DFT results

compound, system, theory, remark, result
amorphous InGaZnO4 cooled from the melt at 3 K/ps, "O atom (neighbours Ga at 1.85 Å (which has 4 O), In at 2.14 Å (4 O), Zn at 2.17 Å (4 O), Zn at 2.48 Å (5 O); 1.66 Å from the defect) at an O vacancy (charge +1; the missing O was bonded to 1 In, 1 Ga and 1 Zn; nearest metals In at 1.8 Å, Ga at 2.2 Å, Zn at 2.2 Å, Zn at 2.8 Å and Ga at 3.0 Å)", HSE06 on r2SCAN geometries, a learned potential made the glass; it may ionize in a larger cell; this form is never the stable one in HSE06, net s spin on the atom (in its PAW sphere) 0.010 electrons; net p spin on the atom (in its PAW sphere) 0.063 electrons
amorphous In-Ga-Zn oxide (In:Ga:Zn = 1:4:1), "O atom (neighbours Ga at 1.83 Å (which has 3 O), Ga at 1.86 Å (4 O), Zn at 1.98 Å (4 O); 3.03 Å from the defect) at an O vacancy holding two H (charge +1; as H2; the missing O was bonded to 3 Ga; nearest metals Ga at 1.9 Å, Ga at 2.4 Å, Ga at 2.8 Å, Ga at 3.0 Å and Ga at 3.2 Å)", r²SCAN, a learned potential made the glass; this form is never the stable one in HSE06, net s spin on the atom (in its PAW sphere) 0.007 electrons; net p spin on the atom (in its PAW sphere) 0.051 electrons
amorphous indium-zinc oxide (1:1 In:Zn), "O atom (neighbours Zn at 2.02 Å (which has 4 O), Zn at 2.02 Å (4 O), Zn at 2.06 Å (4 O), In at 2.14 Å (4 O); 2.36 Å from the defect) at an O vacancy (charge +1; the missing O was bonded to 2 In and 2 Zn; nearest metals Zn at 1.9 Å, In at 2.0 Å, In at 2.1 Å, Zn at 2.3 Å and Zn at 3.1 Å)", HSE06 on r2SCAN geometries, a learned potential made the glass; it may ionize in a larger cell; this form is never the stable one in HSE06, net s spin on the atom (in its PAW sphere) 0.007 electrons; net p spin on the atom (in its PAW sphere) 0.043 electrons
amorphous oxide with a metal composition of In:Ga:Zn = 3:2:1, "In atom (neighbours O at 2.02, 2.06, 2.15 and 2.17 Å; H at 2.40 Å; nearest metal In at 3.20 Å; 2.4 Å from the defect) at an O vacancy holding one H (charge 0; as H on metal; the missing O was bonded to 2 In, 1 Ga and 1 Zn; nearest metals Ga at 1.9 Å, In at 2.4 Å, Zn at 2.5 Å, In at 2.6 Å and In at 3.6 Å)", LAK on r2SCAN geometries, a learned potential made the glass; it may ionize in a larger cell; this form is never the stable one in HSE06, net s spin on the atom (in its PAW sphere) 0.002 electrons; net p spin on the atom (in its PAW sphere) 0.005 electrons; net d spin on the atom (in its PAW sphere) 0.003 electrons